First-principles data

the HO-Si(O)-O-Si-NH2 dimer structure (ε = +1%) was studied in VASP (PBE, half hole), where its N 1s BE shift equals -0.36 eV and its ΔBE(Si 2p, right atom) equals 1.41 eV. Within r2SCAN ΔSCF with a full core hole, the H2N-Si-Si-H surface dimer (ε = +1.5%) is found to have a N 1s BE shift of -0.04 eV, a Si 2p CLS (left atom) of 0.59 eV and a ΔBE(Si 2p, right atom) of 0.22 eV. the NC–Si–Si–F dimer with S inserted into the dimer bond (−2% applied strain) was studied in VASP (PBE, initial state), where its N 1s BE shift equals -0.89 eV and its ΔBE(Si 2p, right atom) equals 0.84 eV.